Simulation summary

We ran G0W0 from r2SCAN + r2SCAN relaxation energies on niobium incorporated on the beryllium sublattice in wurtzite beryllium monoxide [#186] (remark: less sure for a partly filled d or f shell; a charge may not be stable; the host's gap may be too narrow; not converged with the cell's size; not checked against measurements) and found that its charge-state transition level (-/2-) referenced to the VBM is 9.36 eV.

When aluminum in place of silicon close to where SiO2 meets the polar surfaces of the 4H polytype of SiC (5.9 Å into the 4H-SiC from interface 1, the Si face, (0001), of 4H-SiC against SiO2, at a site bonded to 4 C) is calculated with DFT-HSE06 (remark: one site in one model), the total spin magnetic moment (q = -1) is 0.00 μ_B, the closest-neighbor bond length of the Al atom, to C, charge state -1 is 1.935 angstrom and the IAO-based partial atomic charge on Al at total charge -1 is 0.77 e.

When monoclinic (P21/c) Hf0.5Zr0.5O2 with Gd on 6.25% of the cation sites, Si on 3.12% of the cation sites and compensating vacancies on 1.56% of the O sites (stress-free, one quasi-random Zr15Hf14Gd2SiO63 cell) is calculated with DFT (LDA) (remark: not checked against measurements), the average high-frequency dielectric constant ε∞ is 5.00.

We ran r2SCAN molecular dynamics on the recoil ejection of Al from the surface of clean Al(110) + 8.9 O/nm² (kick along the outward normal to the Al atom, which has 2 Al-Al and 4 Al-O bonds to the surface and lies 0.49 Å below the highest atom, 0.90 nm² cell at 0 K) (remark: this method missed its lab check on differences between elements' cohesive energies) and found that its recoil energy at the ejection threshold is 14.8 eV and its threshold recoil energy normalized to the frozen-atom removal energy is 1.12.